Simulation summary

Compound	Symmetry	System	Theory	Remark	Result
Ca2Sc3GaTe8	Pm	-	HLE17	-	hole eff. mass (directional harmonic avg.) 0.685 m_e
CrCu3	Pm-3m	-	SevenNet-l3i5 (machine-learned potential)	not the ground state	bulk elastic modulus 123 GPa
MgTiRhIn	F-43m	-	LAK	-	average volume per atom 17 A^3/atom
AcZn2PN4	I-42m	(100) biaxial strain, ε∥ = +2.25%, ε⊥ = 0	DFT-HSE06	-	computed energy band gap 2.4 eV